When the Σ11 (332)[1-10] symmetric tilt grain boundary in rock-salt HfN is calculated with PBEsol + Landauer transport (remark: the same calculation in r2SCAN missed its lab check on pure metals' clean boundaries; may depend on the cell's size), the specific resistance is 1.71 fΩ m², the mean electron reflectivity is 67.0 % and the Landauer conductance per unit area is 0.3922 ×10¹⁵ S/m². We ran r2SCAN on an In atom (neighbours O at 2.13, 2.16, 2.19, 2.21 and 2.28 Å; H at 1.97 Å; nearest metal In at 3.23 Å; 1.97 Å from the defect) at an O vacancy holding one H (charge +1; as H on metal; the missing O was bonded to 4 In; nearest metals In at 2.2 Å, In at 2.3 Å, In at 2.3 Å, In at 2.4 Å and In at 3.6 Å) in amorphous In-Ga oxide (In:Ga = 3:1) (remark: such values missed their lab check, which had only other elements; a learned potential made the glass; the sign means little, as η is near 1) and found that its indium-115 quadrupolar coupling C_Q is -104 MHz and its quadrupolar asymmetry parameter ηQ is 0.90. When a surface Ti atom (bonded to H and 8 Si; 0.1 Å below the adsorbate-free surface's top heavy atom) beside intact adsorbed W(NtBu)2(NMe2)2 on bare, unpassivated (001) surface of the C54 polymorph of TiSi2 (coverage 0.64 per nm²) is calculated with RPBE ΔSCF on r²SCAN+rVV10 geometries (remark: its lab check passed, but had no case like this; the thin slab distorts; the surface is metastable, as it has a lower form; partly dissociated, with a bond stretched by over 18%; a bond of the surface opens), the binding energy offset of the titanium 2p3/2 photoemission peak from the substrate's own peak is 0.21 eV. When the reaction Ti-O + H2 → Ti-H + H-O of one molecule with one Ti-O bond in amorphous phase of SrTiO3 (at one 1.74 Å bond picked as typical, with the attacked Ti bonded to 5 O, and the leaving O to 1 Ti and 3 Sr at angles of 111°, 127° and 142° to the bond) is calculated with transition-state theory on r²SCAN+rVV10 (remark: not checked against measurements; a learned potential made the glass; other bonds change too; the search is unsure in glasses with a metal; reducing the cations instead may be far more favourable; includes the molecule's move from another atom, where it may react more easily; the attacked bond doesn't fully break; no tunnelling or back reaction), the log10(k/s⁻¹) at 400 °C, with the molecule already next to the bond is 5.3 and the log10(k/s⁻¹) at 900 °C, with the molecule already next to the bond is 8.4. We ran HSE06 on a complex of a gallium monovacancy and nitrogen at the phosphorus position in GaP (charge -2, spin 1/2, about C1 symmetry, nucleus: Ga with 4 P at 2.34 to 2.38 Å, 2.34 Å from the atom with the most spin) (remark: the isotropic part lacks core polarization) and found that its Fermi contact term for ⁶⁹Ga is -42.0 MHz and its b(⁶⁹Ga) (axial hf term, A∥ = a + 2b) is 1.55 MHz. We ran PBEsol ΔSCF on r²SCAN geometries on a complex of hafnium at the indium position and aluminum at the indium position in cubic In2O3 (charge +1, on the In site with 6 O at 2.18 Å and the In site with 6 O at 2.13 to 2.23 Å, atom: Al with 6 O at 1.97 to 2.05 Å, part of the defect) (remark: such values missed their lab check, which had only other elements) and found that its Al 2p BE shift referenced to the aluminum-on-indium defect with charge 0 is 0.34 eV. We ran DD-r²SCAN on a complex of a hydrogen interstitial defect and titanium at the aluminum position in AlN (net spin 0 μB at charge +2 and 1 μB at charge +1, in a metastable form at charge +1) (remark: one charge is never the lowest (negative U); the pair isn't bound at some charges; such values missed their lab check) and found that its 0 K emission peak width (FWHM) for capture of a CBM electron by the +2 charge state is 0.63 eV and its spectral width of the emission at T = 0 K (h⁺ capture, initial q = +1) is 0.62 eV. We ran optB86b-vdW on r²SCAN geometries on a gold interstitial defect in ZrB2 (P6/mmm, No. 191) (remark: not checked against measurements; may not be converged with the cell's size; it pushes an atom of B off its site) and found that its Au defect formation energy (reference: elemental bulk Au) is 8.83 eV. We ran HSE06 on an O atom (bonded to 3 Al at 1.72 to 1.91 Å; 2.6 Å from the defect's centre; 5.3 Å into the amorphous Al2O3 from the interface) at an O vacancy (charge +2; 5.2 Å into the amorphous Al2O3 from the interface) in a stack of amorphous Al2O3 on amorphous SiO2 (remark: one small model of the interface; includes a wider rearrangement of the stack) and found that its IAO partial charge on O in the ground state is -0.90 e. We ran r²SCAN+rVV10 on Ta2 supported on trimethylsilylated α-cristobalite SiO2(101) with OSiMe3 and OH surface densities of 2.4 and 2.4 nm⁻², respectively (remark: this method missed its lab check; reactions weren't searched for, so a lower one may exist) and found that its ΔE (surface-bond-breaking vs lowest-energy intact configuration) is -3.61 eV. We ran r2SCAN on rutile GeO2 (P42/mnm) with Cl/(Cl+O) = 2.08% (1.5×10²¹ cm⁻³) (periodic array of neutral dopants, at the undoped r2SCAN lattice, no spin-orbit coupling) (remark: the same calculation in HSE06 missed its lab check) and found that its Drude effective mass in the c direction of the dopant-free host with the same number of electrons in rigid bands is 0.430 m₀ and its in-plane (⊥ c) electron optical mass for the rigid-band host at equal carrier concentration is 0.530 m₀. We ran r2SCAN on (111) cleavage through a layer of interstitial Li in C (Fd-3m, No. 227) (4.56 Li per nm² or 1 per 4 primitive cells of the plane, neutral cell, cut between atomic planes 1.54 Å apart) (remark: on a k-mesh that may miss the band edges) and found that its calculated energy gap Eg with the separation across the cleavage plane rigidly increased by 0.25 Å is 0.00 eV, its calculated energy gap Eg with the separation across the cleavage plane rigidly increased by 0.45 Å is 0.65 eV, its calculated energy gap Eg with the separation across the cleavage plane rigidly increased by 0.53 Å is 0.47 eV, its calculated energy gap Eg with the separation across the cleavage plane rigidly increased by 0.65 Å is 0.25 eV, its calculated energy gap Eg with the separation across the cleavage plane rigidly increased by 0.9 Å is 0.00 eV and its calculated energy gap Eg with the separation across the cleavage plane rigidly increased by 1.4 Å is 0.00 eV. We ran ωB97M-V//ωB97X-D3(BJ) on the gas-phase dissociation CoCp(CO)(py) → Co(CO)(py) + Cp (py: pyridine) (remark: not checked against measurements; a ground state's spin is unsure) and found that its D_0 is 2.90 eV. We ran ωB97M-V//ωB97X-D3(BJ) on the gas-phase dissociative ionization e⁻ + Fe(acac)3 → Fe(acac)2⁺ + acac + 2 e⁻ (acac: acetylacetonato) (remark: not checked against measurements) and found that its thermodynamic threshold energy at 0 K is 8.93 eV. We ran r²SCAN ΔSCF on an O atom (bonded to 3 Hf at 2.04 to 2.13 Å; 2.0 Å from the defect's centre; 3.5 Å into the amorphous HfO2 from the electrode's outer plane) at interstitial H (1.6 Å into the amorphous HfO2 from the electrode's outer plane) in a stack of amorphous HfO2 between TiN(001) electrodes (remark: atoms' shifts narrowly missed their lab check; one small model of the interface; the stack has a lower, rebuilt form; includes a wider rearrangement of the stack; atoms move off their sites; the oxide's binding energies are probably too high) and found that its O 1s BE (vs. EF, calibrated to one measured line) is 531.06 eV. We ran r²SCAN+rVV10 on parallel AbC BcA-stacked bilayer CaBr2 (CdI2-type) (sites lettered from the bottom, anions in capitals) (remark: not checked against measurements) and found that its calculated bandgap is 5.26 eV.